Computed values

The (110) surface of Zr2NbRh (P4/mmm) (11.6 Å film) was studied in r2SCAN+SOC, where its surface energy σ equals 1.92 J m-2. Within DFT-HSE06, monoclinic SnCsFBr2(010) (P21/m) (13.1 Å thick) is found to have a surface energy σ of 0.11 J m-2. orthorhombic Mo3Nb2Ta(010) (Cmmm) (4.6 Å thick) was studied in DFT-r2SCAN, where its surface energy σ equals 2.68 J m-2. Within PET-MAD-S 1.6 (machine-learned potential), the (110) surface of PdAu8 (I4/mmm) (6.1 Å film) is found to have a surface energy σ of 1.08 J m-2. Within PET-OMAD-S (machine-learned potential), rhombohedral V3N2(0001) (R-3c) (4.7 Å thick) is found to have a surface energy σ of 2.81 J m-2. Within optB88-vdW, tetragonal AlPt2CaSi(100) (P4/nmm) (16.5 Å thick) (remark: doubtful: it includes the strain energy of another functional's geometry) is found to have a surface energy σ of 1.26 J m-2. orthorhombic PtScMg(001) (Pnma) (8.3 Å thick) was studied in PET-MAD-S 1.6 (machine-learned potential), where its surface energy σ equals 1.30 J m-2. Within DFT-PBEsol, monoclinic ordered InCl0.6I0.4(010) (C2/m) (7.2 Å thick) (remark: doubtful: the cell's symmetry or starting geometry may have kept it from a lower structure) is found to have a surface energy σ of 0.14 J m-2. double perovskite ZrLa2MgO6(010) (11.5 Å thick) was studied in MACE-MPA-0 (machine-learned potential), where its surface energy σ equals 1.02 J m-2. The (110) surface of InGaSb2 (I-42d) (13.4 Å film) was studied in DFT-PBEsol, where its surface energy σ equals 0.50 J m-2. Within EAM (force field), orthorhombic Al4CuAg2(010) (Imm2) (9.6 Å thick) (remark: doubtful: the cell's symmetry or starting geometry may have kept it from a lower structure) is found to have a surface energy σ of 1.08 J m-2. tetragonal ordered Mg0.5Zn0.5O(100) (P-4m2) (14.6 Å thick) was studied in DFT-HSE06, where its surface energy σ equals 1.21 J m-2. orthorhombic CrWO4(010) (Cmmm) (10.0 Å thick) was studied in DFT-HSE06 (remark: not the ground state; doubtful: it includes the strain energy of another functional's geometry), where its surface energy σ equals 0.93 J m-2. Within DFT-PBEsol, orthorhombic PtTiSi2(100) (Pmn21) (8.0 Å thick) (remark: doubtful: the reference from which the result counts may be unsound) is found to have a surface energy σ of 1.31 J m-2. Within r2SCAN+SOC, rhombohedral InHgPSe(11-20) (R3m) (6.3 Å thick) (remark: doubtful: it includes the strain energy of another functional's geometry) is found to have a surface energy σ of 0.47 J m-2. The (110) surface of SnGeO4 (I41md) (9.2 Å film) was studied in rigid-ion Morse (force field), where its surface energy σ equals 1.96 J m-2. cubic AlZnY2(110) (Fm-3m) (12.6 Å thick) was studied in r2SCAN+D3(BJ)-ATM+SOC, where its surface energy σ equals 1.36 J m-2. Within r2SCAN+D3(BJ), fergusonite NbLuO4(110) (14.0 Å thick) (remark: doubtful: it includes the strain energy of another functional's geometry) is found to have a surface energy σ of 1.48 J m-2. Within DFT-HSE06, beta-W(311) (3.6 Å thick) (remark: doubtful: it includes the strain energy of another functional's geometry) is found to have a surface energy σ of 3.75 J m-2. Experiment gives W (bcc, Im-3m) a mean surface energy of 2.8 J/m². tetragonal ZrMgSb(100) (P4/nmm) (10.8 Å thick) was studied in DFT (LDA) (remark: doubtful: it includes the strain energy of another functional's geometry), where its surface energy σ equals 1.34 J m-2. Within DFT-PBEsol, trigonal ZnCd2Se3(11-20) (P3m1) (6.3 Å thick) is found to have a surface energy σ of 0.36 J m-2. tetragonal ZnAu2Ni(110) (P4mm) (6.0 Å thick) was studied in SG4 (remark: doubtful: it includes the strain energy of another functional's geometry), where its surface energy σ equals 1.43 J m-2. Within r2SCAN+rVV10, hexagonal Zn6Ti2Sc(10-10) (P6/mmm) (12.7 Å thick) is found to have a surface energy σ of 1.96 J m-2. Within DFT-r2SCAN, hexagonal AlPt5(10-10) (P-62m) (8.3 Å thick) is found to have a surface energy σ of 2.01 J m-2.